{"compound": "NbMoN₂", "space_group": "P3m1, #156", "system": "at a pressure of 4 GPa", "method": "GGA-PBEsol", "electronic DOS in a window of about ±0.2 eV centered on the Fermi energy [states/eV per atom]": 0.609}
{"compound": "SnGe₃", "space_group": "P4̄m2, #115", "system": "ε_[110] = +2%, uniaxial", "method": "GGA-PBE", "electronic DOS in a window of about ±0.2 eV centered on the Fermi energy [states/eV per atom]": 0.054}
{"compound": "TaTi₂N₃", "space_group": "R32, #155", "method": "rSCAN", "electronic DOS in a window of about ±0.2 eV centered on the Fermi energy [states/eV per atom]": 0.743}
{"compound": "CsCl-type LaHg", "system": "(001) in-plane biaxial strain of +3%", "method": "WC", "electronic DOS in a window of about ±0.2 eV centered on the Fermi energy [states/eV per atom]": 1.394, "mean Fermi velocity ⟨vF⟩ [10⁵ m/s]": 3.336}
{"compound": "NiAs-type TiSb", "system": "ε_[0001] = +1%, uniaxial", "method": "AM05", "electronic DOS in a window of about ±0.2 eV centered on the Fermi energy [states/eV per atom]": 0.914, "mean Fermi velocity ⟨vF⟩ [10⁵ m/s]": 2.553}
{"compound": "La₂Au₂GeIn", "space_group": "P3m1, #156", "system": "ε_[11̄00] = +1%, uniaxial", "method": "GGA-PBE", "electronic DOS in a window of about ±0.2 eV centered on the Fermi energy [states/eV per atom]": 0.668, "strain energy Es [meV per atom]": 0.469, "uniaxial stress (+ tensile, − compressive) [GPa]": 0.496}
{"compound": "γ-Nb₄N₃", "space_group": "I4/mmm, #139", "method": "GGA-PBE", "electronic DOS in a window of about ±0.2 eV centered on the Fermi energy [states/eV per atom]": 0.384}
{"compound": "WReSe₂Te₂", "space_group": "P3m1, #156", "method": "r2SCAN+rVV10", "electronic DOS in a window of about ±0.2 eV centered on the Fermi energy [states/eV per atom]": 0.586}
{"compound": "Ti3VSi4", "space_group": "Pmmm", "method": "GGA-PBEsol", "electronic DOS in a window of about ±0.2 eV centered on the Fermi energy [states/eV per atom]": 0.623}
{"compound": "Ca2Ag3Ga3", "space_group": "Pm", "system": "+3% biaxial strain in the (010) plane", "method": "GGA-PBEsol", "electronic DOS in a window of about ±0.2 eV centered on the Fermi energy [states/eV per atom]": 0.497}
{"compound": "Ta₂Si", "space_group": "I4/mcm, #140", "system": "(100) in-plane biaxial strain of +3%", "method": "GGA-PBEsol", "electronic DOS in a window of about ±0.2 eV centered on the Fermi energy [states/eV per atom]": 0.534, "strain energy Es [meV per atom]": 29.03, "half-trace of the in-plane stress tensor (compression negative) [GPa]": 9.684}
{"compound": "PtSe", "system": "ultrathin sheet, fixed PtTe cell", "method": "r²SCAN", "electronic DOS in a window of about ±0.2 eV centered on the Fermi energy [states/eV per atom]": 0.685}